Simulation summary

With DFT (PBEsol), we obtain for LiRu2Sc4 [R-3m] a DOS within ~0.2 eV of EF of 0.691 states/eV per atom, a modulus of rigidity (Hill average) of 24.96 GPa, a modulus of elasticity (Hill average) of 68.84 GPa, a single-crystal elastic constant C11 of 123.3 GPa, a single-crystal elastic constant C12 of 71.65 GPa and a single-crystal elastic constant C13 of 85.93 GPa.

With DFT (PBEsol), we obtain for Y2Ru3Li [R-3m] a DOS within ~0.2 eV of EF of 1.030 states/eV per atom.

Calculations on HfNi2Al5 [I4/mmm] (-4.5% biaxial strain in the (001) plane) with optB88-vdW yield a DOS within ~0.2 eV of EF of 0.271 states/eV per atom, a strain-induced change in total energy of 46.84 meV per atom and an average in-plane stress (tensile positive) of -12.49 GPa.

Calculations on Ag6CdGa [P4/mmm] with OFR2 yield a DOS within ~0.2 eV of EF of 0.304 states/eV per atom.

With r2SCAN+rVV10, we obtain for AsGaInSb [P4/mmm] (external pressure of 0.5 GPa) a DOS within ~0.2 eV of EF of 0.530 states/eV per atom and an avg. Fermi velocity vF of 8.344 10⁵ m/s.

With DFT-LDA, we obtain for IrTa [P4/nmm] a DOS within ~0.2 eV of EF of 0.862 states/eV per atom and an avg. Fermi velocity vF of 4.239 10⁵ m/s.

Calculations on CuO4SnZn2 [Imm2] (external pressure of 4 GPa) with DFT-LDA yield a DOS within ~0.2 eV of EF of 0.385 states/eV per atom.

Calculations on SeTe5Y4 [C2/m] (with the lattice vectors of Y4STe5) with DFT (PBEsol) yield a DOS within ~0.2 eV of EF of 0.190 states/eV per atom, a modulus of rigidity (Hill average) of 20.76 GPa, a modulus of elasticity (Hill average) of 52.89 GPa, a VRH Poisson's ratio of 0.274, a speed of sound (longitudinal, polycrystalline) of 3.410 km s⁻¹ and a transverse acoustic velocity vT in polycrystalline form of 1.904 km s⁻¹.